Task: estimate the rev-vdW-DF2//r2SCAN+rVV10 result for the reaction Cl* + H* → HCl(g) (recombinative desorption) at neighbouring atoms of two dimers in one row (Si-Cl and Si-H) on otherwise clean Si(001)-2×1 at ε∥ = +1.5% (2.44 nm² surface cell) (remark: not checked against measurements).
Answer: net reaction energy to the desorbed, separated products 2.42 eV

Task: estimate the r2SCAN on r2SCAN+rVV10 geometries result for the reaction Si-O + HF → Si-F + H-O of one molecule with one Si-O bond in low-k organosilicate glass (SiCOH) with a 2:3 CH3:Si ratio (Si₂₇C₁₈O₄₅H₅₄ supercell) (one bond chosen for a low TS, 1.64 Å long, coordination 3 O + 1 C at the attacked Si and 2 Si at the leaving O, angle at that O 127°) (remark: the same calculation in r2SCAN+rVV10 missed its lab check on reaction energies; the glass is a bond-switching model).
Answer: energy change on reaction, starting from the free gas and the gas-free glass (negative when favoured) -0.50 eV

Q: What does HSE06-D3(BJ)//r2SCAN+rVV10 give for the etch step *Ti + *OH + HCl(g) → *Ti-Cl + H2O(g) (HCl turning OH into H2O; once the site has reacted with 1 HCl) on bare rutile TiO2(110) (1.15 nm² cell) (remark: not checked against measurements; sensitive to the slab's thickness)?
A: The net reaction energy including product desorption, relative to the separated reactants is 0.69 eV, the minimum ΔE_rxn over the sites sampled (separated reactants → separated products) is 0.12 eV and the reaction energy from the separated reactants to the adsorbed products, before desorption is -1.16 eV.

Task: estimate the rev-vdW-DF2//r2SCAN+rVV10 result for the reaction O-H* + Zr(NMe2)4 → O-Zr(NMe2)3* + HNMe2 (Zr(NMe2)4 = tetrakis(dimethylamido)zirconium) at a full inhibitor layer of acetic acid (bound by AcOH + OH* → C2H3O2* + H2O; 3.4 per nm²) on amorphous SiO2 with 4.1 OH per nm² (1.45 nm² cell) (remark: not checked against measurements; one patch of a glass that a learned potential made; the slab has a lower form).
Answer: energy change of reaction from isolated reactants to adsorbed products -1.04 eV and energy of the separated products relative to the separated reactants -0.89 eV

Task: estimate the HSE06-D3(BJ)//r2SCAN+rVV10 result for the reaction O-Hf(NEtMe)3* + O3 → O-Hf(NEtMe)2(NMeCHMe-OOOH)* (oxidant's insertion; following O-H* + Hf(NEtMe)4 → O-Hf(NEtMe)3* + HNEtMe; the grafted Hf is bonded to two O of the surface) on hydroxylated monoclinic HfO2(-111), with 2.3 terminal OH and 2.3 bridging OH per nm² (1.31 nm² cell) (remark: not checked against measurements).
Answer: reaction energy relative to the separated reactants -2.60 eV and E(product, best site found) − E(separated reactants) -2.92 eV

Task: estimate the RPBE//rev-vdW-DF2 result for the reaction Al(N(CH3)2)3* + TaI5* → Al(N(CH3)2)3I* + TaI4* on Al-terminated Al3Ta(110) (remark: this method puts whole depositions too far uphill).
Answer: reaction energy E_rxn, non-interacting separate adsorbates -0.51 eV

Q: What does rev-vdW-DF2 give for the reaction AlH2* → AlH* + H* on Al-terminated Al3Ti(110) (remark: this method puts whole depositions too far uphill)?
A: The reaction energy E_rxn, non-interacting separate adsorbates is 0.04 eV.

Task: estimate the r2SCAN+rVV10//rev-vdW-DF2 result for PO_ads → O_ads + P_ads on the (10-15) surface of ruthenium (remark: not checked against measurements).
Answer: reaction energy E_rxn, non-interacting separate adsorbates -0.98 eV

Task: estimate the optB88-vdW//rev-vdW-DF2 result for the reaction Ti(N(CH3)2)CpN* + H* → TiCpN* + HN(CH3)2* on N/Ti-terminated TiN(100) (remark: this method puts whole depositions too far uphill).
Answer: reaction energy E_rxn, non-interacting separate adsorbates 0.82 eV

Task: estimate the optB88-vdW//rev-vdW-DF2 result for the surface reaction CH₃N(CH₂)CHCN(CH₂)CH₃* → CH₃N(CH₂)CCHN(CH₂)CH₂* + H* on the Ni-terminated δ-Ni₂Si(100) surface (axes b < a < c) (remark: not checked against measurements).
Answer: reaction energy E_rxn, non-interacting separate adsorbates 0.37 eV

Q: What does optB88-vdW//rev-vdW-DF2 give for the reaction SiI2* → SiI* + I* on Si-terminated tetragonal MoSi2(112) (remark: not checked against measurements; a pose with a barely broken bond is lower; the surface itself rearranges)?
A: The reaction energy E_rxn, non-interacting separate adsorbates is -0.26 eV.

Task: estimate the RPBE//rev-vdW-DF2 result for the reaction (CH3)3CN* → CH3C(CH3)N* + CH3* on N-terminated ε-TaN(10-11) (remark: not checked against measurements).
Answer: reaction energy E_rxn, non-interacting separate adsorbates -0.31 eV

Task: estimate the RPBE//rev-vdW-DF2 result for the reaction Ir(acac)(CO)2* + H* → Ir(CO)2* + Hacac* on Si-terminated IrSi(011) (axes b < a < c) (Hacac: acetylacetone (enol), acac: acetylacetonate) (remark: this method puts whole depositions too far uphill).
Answer: reaction energy E_rxn, non-interacting separate adsorbates -0.94 eV

Q: What does RPBE//r2SCAN+rVV10 give for the etch step *ReCl2 + *Cl → ReCl3(g) (the Re is an adatom, and takes Cl from the terrace) on Re(0001) whose terrace holds 1.0 Cl atoms per nm² (1.05 nm² surface cell) (remark: not checked against measurements; the open-shell product is less sure)?
A: The energy change of reaction through to fully separated products is 4.47 eV and the product desorption energy is 3.55 eV.

Q: What does optB88-vdW//r2SCAN+rVV10 give for the reaction MoOCl4 → MoOCl3* + Cl* at a full inhibitor layer of 3-hexyne (bound by hexyne → C6H9* + ½ H2; 3.3 per nm²) on clean Mo(110) surface (1.54 nm² supercell) (remark: not checked against measurements; a product has no bond to the surface, and might desorb)?
A: The energy change of reaction from isolated reactants to adsorbed products is -2.02 eV.

Q: What does rev-vdW-DF2 give for the reaction Al(dmap)Cl* → Al(dmap)* + Cl* on Al/Ni-terminated NiAl(110) (dmap: 1-dimethylamino-2-propoxide) (remark: this method puts whole depositions too far uphill)?
A: The reaction energy E_rxn, non-interacting separate adsorbates is 0.91 eV.

Q: What does ωB97M-V//r2SCAN+rVV10 give for the reaction Mo(CO)6 → Mo(CO)5* + CO at a full inhibitor layer of butanoic acid (bound by nPrCOOH + NH2* → C4H7O2* + NH3; 4.3 per nm²), less one molecule per cell, on NH₂/NH-terminated amorphous Si₃N₄ (4.3 NH₂/nm², 4.3 NH/nm²) (1.16 nm² supercell) (remark: not checked against measurements; its edge-sharing tetrahedra may be unusually reactive; one patch of a glass that a learned potential made; the separated products may be too high; the slab has a lower form)?
A: The energy of the separated products relative to the separated reactants is 0.74 eV.

Task: estimate the r2SCAN+rVV10 result for the reaction O-H* + Ru(PhEt)(Et-chd) → O-Ru(Et-chd)(PhEt·H)* (Ru(PhEt)(Et-chd) = (1-ethyl-1,4-cyclohexadiene)(ethylbenzene)ruthenium) on amorphous Ta2O5 with 4.7 OH per nm² (1.27 nm² cell) (remark: not checked against measurements; one patch of a glass that a learned potential made; the path runs on past a lower product; the slab has a lower form).
Answer: energy change of reaction from isolated reactants to adsorbed products -0.95 eV

Task: estimate the RPBE//rev-vdW-DF2 result for the reaction SiI3N(CH3)2* → SiI2N(CH3)2* + I* on Si-terminated NbSi2(10-12) (remark: not checked against measurements).
Answer: reaction energy E_rxn, non-interacting separate adsorbates -1.54 eV

Q: What does RPBE//rev-vdW-DF2 give for the reaction Ir(hfac)(CO)2* → Ir(CF3C(O)CC(CF3)O)(CO)2* + H* on Ir(111) (hfac: hexafluoroacetylacetonate) (remark: this method puts whole depositions too far uphill)?
A: The reaction energy E_rxn, non-interacting separate adsorbates is -0.15 eV.

Q: What does rev-vdW-DF2//r2SCAN+rVV10 give for the reaction H2(g) + CH3* → H* + CH4(g) (exchange with a surface group; the molecule's H atom bonds to the surface group's C atom, and the rest of the molecule stays on the surface) at a surface Ga atom on otherwise clean GaN(11-20) (a neighbouring N bears H, 1.14 nm² cell) (remark: not checked against measurements)?
A: The overall reaction energy, from separated reactants to separated products is 0.23 eV, the reaction energy from separated reactants to adsorbed products, before desorption is -0.01 eV and the desorption energy of the gaseous product is 0.24 eV.

Q: What does HSE06-D3(BJ)//r2SCAN+rVV10 give for the reaction O-[C5H13O2Si]* + Hf(NMe2)4 → O-Hf(NMe2)3* + [C5H13O2Si]NMe2 (Hf(NMe2)4 = tetrakis(dimethylamido)hafnium) at a full inhibitor layer of trimethoxy(propyl)silane (bound by Si(nPr)(OMe)3 + H* → SiC5H13O2* + CH4O; 2.0 per nm²), less one molecule per cell, on native oxide of tungsten, modeled as amorphous WO₃ with 4.1 OH per nm² (1.46 nm² supercell) (remark: not checked against measurements; one patch of a glass that a learned potential made; the separated products may be too high)?
A: The energy of the separated products relative to the separated reactants is -0.53 eV.

Task: estimate the r2SCAN+rVV10//rev-vdW-DF2 result for decomposition of adsorbed CH₂C(CH₂)N to adsorbed CH₂CN and adsorbed CH₂ on Ni/Si-terminated NiSi(111) (remark: not checked against measurements; the surface itself rearranges).
Answer: reaction energy E_rxn, non-interacting separate adsorbates 0.33 eV

Task: estimate the optB88-vdW//rev-vdW-DF2 result for the decomposition of surface-bound Mo(PF₃)₅ to surface-bound Mo(PF₃)₄ and PF₃ on silicon-terminated Mo₃Si(110) (remark: this method puts whole depositions too far uphill; a ligand is bound by another atom than usual).
Answer: reaction energy E_rxn, non-interacting separate adsorbates -1.62 eV

Task: estimate the optB88-vdW//rev-vdW-DF2 result for the surface reaction SiN(CH₃)₂* + H* → HN(CH₃)₂* + Si* on the Co/Si-terminated CoSi(100) surface (remark: not checked against measurements).
Answer: reaction energy E_rxn, non-interacting separate adsorbates -0.34 eV

Task: estimate the optB88-vdW//rev-vdW-DF2 result for the reaction acac* + HI* → Hacac* + I* on Co(0001) (Hacac: acetylacetone (enol), acac: acetylacetonate) (remark: not checked against measurements).
Answer: reaction energy E_rxn, non-interacting separate adsorbates -1.37 eV

Q: What does optB88-vdW//rev-vdW-DF2 give for the reaction Al(Me-amd)I* → AlI* + Me-amd* on Al-terminated θ-CuAl2(001) (Me-amd: N,N'-dimethylacetamidinate) (remark: this method puts whole depositions too far uphill)?
A: The reaction energy E_rxn, non-interacting separate adsorbates is 0.35 eV.

Task: estimate the optB88-vdW//r2SCAN+rVV10 result for the reaction Mo(NtBu)2(NMe2)2 → Mo(NtBu)2(NMe2)* + NMe2* (Mo(NtBu)2(NMe2)2 = bis(tert-butylimido)bis(dimethylamido)molybdenum) at a full inhibitor layer of trimethoxy(propyl)silane (bound by Si(nPr)(OMe)3 → SiC5H13O2* + CH2O* + ½ H2; 2.0 per nm²) on clean W(110) surface (1.48 nm² supercell) (remark: not checked against measurements; a product has no bond to the surface, and might desorb; the inhibitors move aside, over an unknown barrier).
Answer: energy change of reaction from isolated reactants to adsorbed products 0.64 eV

Task: estimate the optB88-vdW//rev-vdW-DF2 result for the surface reaction cyclo[CCHCHCHCH]* → CHCHCHCHC* over the Al/Ir-terminated (110) plane of IrAl (remark: not checked against measurements).
Answer: reaction energy E_rxn, non-interacting separate adsorbates 0.30 eV

Task: estimate the RPBE//rev-vdW-DF2 result for the reaction AlH(acac)* → Al(acac)* + H* on Al-terminated RuAl(100) (acac: acetylacetonate) (remark: this method puts whole depositions too far uphill).
Answer: reaction energy E_rxn, non-interacting separate adsorbates 0.62 eV

Task: estimate the optB88-vdW//r2SCAN+rVV10 result for the reaction BuPO3H2 → O2P(OH)Bu* + H* (by O-H scission; BuPO3H2 = butylphosphonic acid) on disordered RuO₂ layer on Ru(0001), with 3.8 OH per nm² (a model of ruthenium's native oxide) (1.57 nm² supercell) (remark: not checked against measurements; its electronic state is in doubt; one patch of a glass that a learned potential made).
Answer: energy change of reaction from isolated reactants to adsorbed products -1.86 eV

Task: estimate the RPBE//rev-vdW-DF2 result for the decomposition of adsorbed Mo(NH₂)(CO)₂ to adsorbed Mo(NH₂)(CO) and CO over the Mo/N-terminated (001) surface of β-Mo₂N (remark: this method puts whole depositions too far uphill; the surface itself rearranges).
Answer: reaction energy E_rxn, non-interacting separate adsorbates 0.55 eV